Crystal, Space group, Case, Method, Cell length a [Å], Calculated density [g/cc], Mean nearest-neighbour distance [Å], Shortest Sn nearest-neighbour distance [Å], Largest Sn–ligand distance in the first coordination shell [Å], Lattice strain perpendicular to the (111) planes [%]
Ni2AgSn, No. 225, +2.4% biaxial strain parallel to (111), DFT (PBE), 6.259, 9.326, 2.628, 2.618, 2.741, -1.590